DFT (r2SCAN) predicts that Ti3SiC2 on 6H-SiC(000-1) has an interface energy of 0.56 J/m².
r²SCAN+rVV10 with HSE06 band edges gives I-42m Cu2ZnGeS4(001) on Pnna GeAsSe(001) a valence offset (film less substrate) of 1.25 eV and a conduction offset (film less substrate) of 0.64 eV.
r²SCAN with HSE06 band edges predicts that TiRe on c-BN(110) (remark: this method failed its lab check) has an electron barrier of 3.51 eV and a hole barrier of 2.27 eV.
HSE06 + spin-orbit coupling predicts that the InGaAs (In content 87.5%)/MgSeTe (Te content 6.25%) heterojunction (substrate: GaSb(110)) has a hole barrier from the first layer into the second of 1.466 eV, a calculated first layer's gap of 0.177 eV and a calculated second layer's gap of 2.935 eV.